Experiment gives BeAl2O4 (Pnma) a thermal conductivity of 23 W/(m K) (single crystal, undoped). According to Boltzmann equation in r²SCAN, BeAl2O4 [Fd-3m] (temperature: 300) has a mean lattice thermal conductivity at 300 K by the Boltzmann equation in r2SCAN of 35.06 W/(m K), a lattice thermal conductivity in r2SCAN at 300 K in the worst direction of 35.1 W/(m K), a ratio of the best direction's lattice thermal conductivity to the worst's at 300 K by the Boltzmann equation in r2SCAN of 1.00, a mean width of the phonons, as a share of their frequency, at 300 K by the Boltzmann equation in r2SCAN of 0.54 % and a share of the lattice thermal conductivity that is tunnelling between modes at 300 K by the Boltzmann equation in r2SCAN of 2.57 %.
According to Boltzmann equation in r²SCAN+rVV10, alpha-tin(II) oxide [P4/nmm] (temperature: 300) (remark: without scattering by electrons) has a mean lattice thermal conductivity at 300 K by the Boltzmann equation in r2SCAN of 9.49 W/(m K), a lattice thermal conductivity in r2SCAN with dispersion forces at 300 K in the worst direction of 4.00 W/(m K) and a ratio of the best direction's lattice thermal conductivity to the worst's at 300 K by the Boltzmann equation in r2SCAN of 3.06.
At the Boltzmann equation in r²SCAN level, NbSrNa5P4 [Cmc21] (temperature: 300) shows a mean lattice thermal conductivity at 300 K by the Boltzmann equation in r2SCAN of 1.34 W/(m K), a lattice thermal conductivity in its worst direction at 300 K by the Boltzmann equation in r2SCAN of 1.11 W/(m K), a ratio of the best direction's lattice thermal conductivity to the worst's at 300 K by the Boltzmann equation in r2SCAN of 1.39, a mean width of the phonons, as a share of their frequency, at 300 K by the Boltzmann equation in r2SCAN of 2.90 % and a share of the lattice thermal conductivity that is tunnelling between modes at 300 K by the Boltzmann equation in r2SCAN of 17.04 %.
According to Boltzmann equation in r²SCAN, CsZnAlAs2 [I-4m2] (temperature: 300) has a mean lattice thermal conductivity at 300 K by the Boltzmann equation in r2SCAN of 3.04 W/(m K), a lattice thermal conductivity in its worst direction at 300 K by the Boltzmann equation in r2SCAN of 1.31 W/(m K), a ratio of the best direction's lattice thermal conductivity to the worst's at 300 K by the Boltzmann equation in r2SCAN of 2.98, a mean width of the phonons, as a share of their frequency, in r2SCAN at 300 K of 1.7 % and a share of the lattice thermal conductivity that is tunnelling between modes at 300 K by the Boltzmann equation in r2SCAN of 2.60 %.